DFT results

With DFT-r2SCAN, we obtain for an O atom (bonded to 2 In, 1 Ga and 1 Zn at 1.86 to 2.59 Å) in InGaZnO₄ (amorphous) (no defects, quench #7) (remark: such values missed their lab check; a learned potential made the glass) a ¹⁷O quadrupolar coupling constant C_Q of -2.25 MHz and an EFG tensor asymmetry of 0.71.